Simulation summary

Task: estimate the SevenNet-0 (machine-learned potential) result for the titanium iridium silicide Ti2IrSi2 (P4/mbm, #127).
Answer: E_f -0.92 eV atom⁻¹

Task: estimate the PET-OMat-S+D3(BJ) (machine-learned potential) result for InGaSSe2 (R3m).
Answer: E_f -0.61 eV atom⁻¹

Task: estimate the PET-MAD-S 1.6+D3(BJ) (machine-learned potential) result for Al4SeS3Cl4 (P3m1, #156).
Answer: E_f -1.50 eV atom⁻¹

Task: estimate the r²SCAN result for Nb4AlSiC2 (P-6m2).
Answer: E_f -0.63 eV atom⁻¹